In5PAs4 (space group I-4m2), (100) surface, 4.3 Å film | r²SCAN (remark: doubtful: it includes the strain energy of another functional's geometry) | E_surf: 0.49 J/m²
MnFePdSi (manganese iron palladium silicide) (space group F-43m) | PET-OMat-S (machine-learned potential) | cell volume per atom: 12.7 Å³ per atom
ZnWO4 (zinc tungsten oxide) (space group P2/c), N-on-O substitution (2-fold site), 1-in-16 replacement | GGA-PBEsol | cell spin magnetic moment: 1 μ_B | largest single-site spin moment (m_max): 0.452 μ_B
BN (space group P-6m2) | r2SCAN+rVV10 | E_form: -1.41 eV per atom [experiment: BN (hexagonal, P63/mmc): formation enthalpy = -59.97 kcal/mol (298 K, fluorine combustion calorimetry)]
BrClN2Ti2, neutral Br-on-Cl antisite defect in a sheet, 24-site supercell | GGA-PBE | separation of the outermost nuclei along the surface normal: 5.544 angstrom | mean outward displacement of first-shell atoms from the defect site: 0.008 angstrom | greatest distance moved by any host atom: 0.030 angstrom
ZrNb2 intermetallic (space group Fmmm), (010) face, 9.9 Å thick film | GGA-PBE | mean nearest-neighbor separation: 2.834 angstrom | extent of the slab's atomic coordinates along the surface normal: 7.558 angstrom | minimum interatomic distance: 2.729 angstrom
BaCa3Zn2N4 (barium calcium zinc nitride) (space group Amm2), O-on-N substitution (site 2 of 4), 1-in-12 replacement | SevenNet-l3i5 (machine-learned potential) | substitution energy: -3.37 eV
RbO (rubidium oxide) (space group Immm) | GGA-PBEsol | low-frequency dielectric constant: 6.1
SnSi3O8 (space group P2) | GGA-PBEsol | avg. distance from Si to its 6 NNs: 1.813 angstrom
GeO2, (101) film, ~7 Å thick, outermost O replaced by Se | GGA-PBEsol | ionization energy: 5.24 eV
Hf3Ge2 (hafnium germanide) (space group P4/mbm) | GGA-PBE | electronic density of states near the Fermi level (within about 0.4 eV): 0.593 states/eV per atom
hexagonal Lu2O3(0001) surface, 17.2 Å thick film | GGA-PBE (remark: doubtful: it includes the strain energy of another functional's geometry) | E_surf: 0.61 J/m²
B1 LaTe(001) surface, 6.4 Å thick film | SevenNet-0 (machine-learned potential) | E_surf: 0.21 J/m²
rock-salt HfN(001) surface (space group Fm-3m), 15.9 Å thick film | GGA-PBEsol (remark: doubtful: it includes the strain energy of another functional's geometry) | E_surf: 1.82 J/m²
MgCd2HgSe4 (magnesium cadmium mercury selenide) (space group Cm), (010) face, 10.7 Å thick film | GGA-PBEsol | E_surf: 0.34 J/m²
CdAs (cadmium arsenide) (space group Pbca), (010) face, 7.8 Å thick film | HSE06@PBE | calculated lowest direct bandgap: 1.264 eV